DFT results

[HSE] PbFCl-type barium hydride chloride (100) surface, d_slab = 8.8 Å: electron affinity χ = 1.03 eV
[GGA-PBEsol] Zn₂SeTe (112̄0) surface in P3m1, d_slab = 8.3 Å: electron affinity χ = 3.58 eV